Calculated properties

Task: estimate the r²SCAN+rVV10 result for a freestanding HfO2 membrane with (111) faces and 5 cation layers, derived from the monoclinic P21/c polymorph (each surface carrying 3 added H2O per 49 Å²) (remark: not checked against measurements).
Answer: mean metal–ligand bond length of surface OH species attached to 2 metal centres 2.13 Å, mean Bader charge qB of surface OH species shared by 2 metal centres -0.68 e, average M–H2O bond length for surface H2O coordinated to 1 cation 2.31 Å and average q_Bader of surface H2O bound to 1 cation 0.02 e

Task: estimate the r²SCAN+rVV10 result for a free-standing (211) slab of antipolar orthorhombic (Pbca) Hf0.5Zr0.5O2 with 5 cation layers (indexed using lattice parameters 10.0, 5.2 and 5.1 Å, alternating planes of hafnium and zirconium, uptake of 4 H2O per 90 Å² cell on each face) (remark: not checked against measurements; sensitive to the arrangement of H).
Answer: average bond length of OH bonded to 2 cations on the surface with the lower vacuum level 2.20 Å, average partial charge (Bader) on OH attached to 2 cations on the face where the vacuum level is lower -0.70 e, mean bond distance of H2O attached to 1 cation on the side with the lower vacuum level 2.29 Å and average Bader charge of H2O bonded to 1 cation on the surface with the lower vacuum level 0.02 e